1. Zn5Al7 (Pmm2), (032) surface: r2SCAN E_surf 0.78 J/m^2
2. Ba3MoO6 (R-3), (21-34) surface: band alignment (HSE06, as a correction to r2SCAN+rVV10) HSE06 limiting barrier height for carriers from CdTe -0.71 eV, hole barrier height Φ_h from CdTe (HSE06, most stable facet) -0.71 eV, HSE06 conduction band offset relative to CdTe for the most stable surface 2.92 eV